Calculated properties

We ran HSEsol on the (100) facet of ordered ZnSe₀.₈Te₀.₂ [I4̄m2, No. 119] (4.1 Å film) and found that its ionization potential is 5.91 eV.